Computed values

compound	symmetry	case	functional	remark	formation enthalpy [eV]
L-SbOF	-	neutral antimony monovacancy, 24-atom cell, from the pure elements	PBE+D3(BJ)	doubtful	5.60
δ-HfN	-	neutral hydrogen interstitial defect, 32-atom cell, N-rich	MACE-MPA-0 (machine-learned potential)	-	0.89
hexagonal KMo2AgC2	P-6m2, no. 187	neutral native silver interstitial, 24-atom cell, from the pure elements	DFT (LDA)	doubtful: it includes the strain energy of another functional's geometry	0.93
orthorhombic Ge2SnSiO8	Immm, no. 71	neutral oxygen monovacancy (next to 2 Ge and 1 Sn), 36-atom cell, from the pure elements	PBE+D3	doubtful: it includes the strain energy of another functional's geometry	3.06
cubic Laves phase SrPd2	Fd-3m, no. 227	neutral hydrogen interstitial defect, 24-atom cell, Pd-rich	PET-OMat-S (machine-learned potential)	-	-0.24
rhombohedral ZrTiN2	R-3m, no. 166	neutral antisite zirconium on the titanium sublattice, 28-atom cell, from the pure elements	PET-OMat-S (machine-learned potential)	-	-0.01
hexagonal TaNbC2	P-6m2, no. 187	neutral niobium monovacancy, 32-atom cell, from the pure elements	MACE-MPA-0 (machine-learned potential)	-	4.36
GaAl2PAs2	P3m1	neutral Al-on-P antisite, 24-atom cell, from the pure elements	SevenNet-0 (machine-learned potential)	-	2.45
hexagonal W2MoN3	P-6m2, no. 187	neutral molybdenum monovacancy, under +2% of biaxial strain in the (0001) plane, 24-atom cell, from the pure elements	DFT (LDA)	doubtful: it includes the strain energy of another functional's geometry	-0.50
triclinic MoReS2Se2	P1, no. 1	neutral native molybdenum interstitial, 24-atom cell, from the pure elements	DFT (r2SCAN)	doubtful: it includes the strain energy of another functional's geometry	2.33
Sn2Ge3Se3Te2	Cm	neutral Sn-on-Ge antisite (site 1 of 3), 30-atom cell, from the pure elements	MACE-MPA-0 (machine-learned potential)	-	-0.31
tetragonal WRuN	P4/nmm, no. 129	neutral tungsten monovacancy, 24-atom cell, from the pure elements	DFT (PBEsol)	-	-0.53
tetragonal SrCu2Sb2	P4/nmm, no. 129	neutral copper monovacancy (5-fold site), 30-atom cell, from the pure elements	DFT (PBEsol)	-	0.26
hexagonal SrAu2	P6/mmm, no. 191	neutral native gold interstitial, 36-atom cell, Sr-rich	MACE-MPA-0 (machine-learned potential)	-	1.64
rhombohedral In4Al3GaSe12	R3, no. 146	neutral antisite gallium on the indium sublattice (site 2 of 4), 40-atom cell, from the pure elements	DFT (PBE)	-	0.17
wurtzite AlN	-	neutral aluminum monovacancy, 36-atom cell, Al-rich	DFT (r2SCAN)	doubtful: it includes the strain energy of another functional's geometry	9.53